First-principles data

Task: estimate the LAK with a full core hole on r2SCAN geometries result for the O atom (of those within 4 Å) whose 1s level changes most at an O vacancy (charge +2) in amorphous Ga-Zn oxide (Ga:Zn = 1:1) (remark: such values missed their lab check; a learned potential made the glass; most sites include a lasting rearrangement of the glass).
Answer: standard deviation (1σ) of the O K-edge absorption centroid shift over 36 sites 0.26 eV, defect-induced shift of the O K-edge XANES centroid for the same atom (mean of the 12 sites with 2 Ga + 1 Zn coordination) 0.02 eV, defect-induced shift of the O K-edge XANES centroid for the same atom (mean of the 3 sites with 2 Ga + 2 Zn coordination) -0.17 eV, centroid shift of the O K-edge X-ray absorption, same atom with versus without the defect, mean over 5 sites bonded to 3 Ga -0.22 eV, defect-induced shift of the O K-edge XANES centroid for the same atom (mean of the 5 sites with 3 Ga + 1 Zn coordination) -0.13 eV and defect-induced shift of the O K-edge XANES centroid for the same atom (mean of the 7 sites with 1 Ga + 2 Zn coordination) 0.01 eV